Crystal  Symmetry  Case  Theory  Remark  Result
BeCo2Mo2Si  #63  -  r2SCAN meta-GGA  -  volume 11.6 Å³ per atom
Bi3Sr3Ba4KTe3  #11  neutral missing Te atom  r2SCAN+rVV10  -  total magnetic moment difference (cell with one vacancy minus perfect cell) 0.00 Bohr magnetons
La18OTe35  Pm  (001) surface  RPBE  on the OTe8 side of (001), N next to La, H to O  DFT-RPBE NH3 dissociation barrier relative to the adsorbed molecule 0.69 eV; DFT-RPBE transition state energy for dissociative chemisorption of NH3 -0.07 eV; dissociative chemisorption energy of NH3 with fragments on neighbouring sites at the RPBE level -0.11 eV
Zr2Y  #191  (10-11) slab  r2SCAN meta-GGA  -  E_vac − E_F 3.50 eV
TaCoSi  Pnma  -  r2SCAN meta-GGA  -  modulus of rigidity (G) 150 GPa; Young's modulus (Y) 376 GPa
HfTi3N2  Amm2  -  r2SCAN+rVV10  -  magnetic moment per atom 0.00 μB/atom
HoPt8  I4/mmm  -  r2SCAN meta-GGA  -  volume 16.0 Å³ per atom
Bi2HgNb5Ta10  #123  -  r2SCAN meta-GGA  -  modulus of rigidity (G) 30 GPa; Young's modulus (Y) 80 GPa
KDySiO4  Pnma  -  r2SCAN meta-GGA  4f levels left out  calculated smallest direct gap 4.86 eV
Ge2TeSe  P63mc  -  the study of doping limits (r2SCAN+rVV10, against HSE06's band edges)  -  p-type doping limit above the VBM -0.97 eV; n-type Fermi-level pinning position below the conduction band edge 0.31 eV
Al3SbI6  P21  Be on Al's site  the study of a defect (r2SCAN+rVV10, along one configuration coordinate)  -  width of the acceptor-related luminescence band at room temperature 0.49 eV; defect electron-phonon coupling strength (Huang-Rhys S) 36.9
PdIrSi  #216  -  r2SCAN meta-GGA  -  mean specific surface energy of the Wulff polyhedron 1.96 J m⁻²; proportion of the equilibrium particle surface occupied by the dominant facet type 46 %; equilibrium morphology flatness 1; equilibrium crystal shape (ECS) elongation 1; Wulff shape sphericity Ψ 0.96; formation energy of a 5-nanometer particle -0.404 eV/atom